Crystal, Case, Theory, Remark, Result
CCCH(O)O* dissociation to CCCHO* + O* at the (321) surface of molybdenum, -, harmonic transition-state theory on optB88-vdW//rev-vdW-DF2, the same calculation in rev-vdW-DF2 missed its lab check on barriers, log10 k_fwd (s⁻¹) at 200 °C 12.6; log10 k_fwd (s⁻¹) at 300 °C 12.8; log10 k_fwd (s⁻¹) at 400 °C 12.8; log10 of the reverse reaction rate per site in s⁻¹ at unit coverages and 300 °C -0.7
reaction Ru(PhEt)(chd)* + O* → Ru(cyclo[C(CHCH3)CHCHCHCHCH])(chd)* + OH* on Ru(10-11), "PhEt: ethylbenzene, chd: 1,3-cyclohexadiene", harmonic transition-state theory on RPBE//rev-vdW-DF2, -, "log₁₀(k_1/s⁻¹), forward step, per site with θ = 1 for each adsorbed reactant, T = 200 °C -3.9; log₁₀(k_1/s⁻¹), forward step, per site with θ = 1 for each adsorbed reactant, T = 300 °C -0.9; log₁₀(k_1/s⁻¹), forward step, per site with θ = 1 for each adsorbed reactant, T = 400 °C 1.2; log10 of the reverse reaction rate per site in s⁻¹ at unit coverages and 300 °C -13.6"